formula; symmetry; system; method; remark; result
tungsten trioxide (WO3); Pm-3m, cubic; uniaxial [001] strain of -3%; PBE; doubtful; directionally averaged hole effective mass (harmonic mean) 1.715 m_e
W4Se5Te3; Cm, monoclinic; -; rVV10; doubtful; directionally averaged hole effective mass (harmonic mean) 1.095 m_e
GaAlAs2; P3m1, trigonal; (0001) in-plane biaxial strain of +3.6%; revPBE+SOC; -; directionally averaged hole effective mass (harmonic mean) 0.122 m_e
In3GaP4; R3m; -2.4% biaxial strain in the (0001) plane; PBEsol; -; "directionally averaged hole effective mass (harmonic mean) 0.152 m_e; elastic strain energy 13.11 meV/atom; average in-plane stress (σxx + σyy)/2 (tensile > 0) -3.710 GPa"
MgZnO2; Pmn2_1, orthorhombic; -; PBEsol; -; directionally averaged hole effective mass (harmonic mean) 0.829 m_e
GeSi3O8; Cmmm, orthorhombic; (001) in-plane biaxial strain of -1.6%; PBEsol; -; "directionally averaged hole effective mass (harmonic mean) 1.184 m_e; elastic strain energy 7.237 meV/atom; average in-plane stress (σxx + σyy)/2 (tensile > 0) -8.575 GPa"
AgSeVO5; Pbcm, orthorhombic; -; PBEsol; -; directionally averaged hole effective mass (harmonic mean) 3.190 m_e
sodium disilicate (Na2Si2O5); Ccc2, orthorhombic; (001) plane strained biaxially by +1%, remaining dimensions unchanged; PBE; doubtful; directionally averaged hole effective mass (harmonic mean) 3.947 m_e